Simulation summary

In3GaP4 in P-43m was studied in r2SCAN, where its frequency of the highest polar LO mode equals 352 cm⁻¹.
Within r2SCAN, strontium platinum arsenide (SrPt4As6) in C2/c is found to have a frequency of the highest polar LO mode of 269 cm⁻¹.
Within r2SCAN and r2SCAN+rVV10, 2H-molybdenum diselenide is found to have a frequency of the highest polar LO mode of 354 cm⁻¹.
Within r2SCAN and r2SCAN+rVV10, BiSF in Pnma is found to have a frequency of the highest polar LO mode of 335 cm⁻¹.
dorallcharite (TlFe3(SO4)2(OH)6) was studied in r2SCAN+U and HSE06, where its frequency of the highest polar LO mode equals 3635 cm⁻¹.
Within r2SCAN, strontium tin fluoride (SrSnF6) in Fm-3m (remark: has imaginary modes) is found to have a frequency of the highest polar LO mode of 623 cm⁻¹.
Within r2SCAN, calcium chromate (CaCrO4) in I41/amd is found to have a frequency of the highest polar LO mode of 1025 cm⁻¹.
strontium gallium oxide (Sr5Ga6O14) in P21/c was studied in r2SCAN, where its frequency of the highest polar LO mode equals 766 cm⁻¹.
SrZnB2O5 in C2 was studied in r2SCAN, where its frequency of the highest polar LO mode equals 1494 cm⁻¹.
Within r2SCAN and r2SCAN+rVV10, potassium hexaiodotellurate (K2TeI6) in P21/c is found to have a frequency of the highest polar LO mode of 177 cm⁻¹.
Within r2SCAN, HgGa4P4Se in R3m is found to have a frequency of the highest polar LO mode of 386 cm⁻¹.
K2SiAs2 in Ibam was studied in r2SCAN and r2SCAN+rVV10, where its frequency of the highest polar LO mode equals 407 cm⁻¹.
Within r2SCAN, strontium silver vanadium oxide (SrAg2V4O12) in P4/nbm is found to have a frequency of the highest polar LO mode of 965 cm⁻¹.
Within r2SCAN+U and HSE06, holmium orthoferrite (HoFeO3) in Pnma is found to have a frequency of the highest polar LO mode of 671 cm⁻¹.
Within r2SCAN, CsReOF6 in P21/c is found to have a frequency of the highest polar LO mode of 1052 cm⁻¹.
Within r2SCAN, Ba2YBiO6 in C2/m is found to have a frequency of the highest polar LO mode of 654 cm⁻¹.
Within r2SCAN, cubic hafnium oxide in Fm-3m is found to have a frequency of the highest polar LO mode of 634 cm⁻¹.
Within r2SCAN, AgAsO3 in R-3 is found to have a frequency of the highest polar LO mode of 737 cm⁻¹.
erbium hafnium sulfide (Er2HfS5) in Pnma was studied in r2SCAN, where its frequency of the highest polar LO mode equals 374 cm⁻¹.
lithium closo-decaborate (Li2B10H10) in P6422 was studied in r2SCAN, where its frequency of the highest polar LO mode equals 2595 cm⁻¹.
AuVS2 in P63/mmc was studied in r2SCAN+U and HSE06, where its frequency of the highest polar LO mode equals 457 cm⁻¹.
Within r2SCAN and HSE06, rubidium cobalt oxide (Rb3CoO2) in Pnma is found to have a frequency of the highest polar LO mode of 762 cm⁻¹.
AgFeF5 in C2/c was studied in r2SCAN+U and HSE06, where its frequency of the highest polar LO mode equals 667 cm⁻¹.
Within r2SCAN and HSE06, Mg2Cr3VS8 in R-3m is found to have a frequency of the highest polar LO mode of 415 cm⁻¹.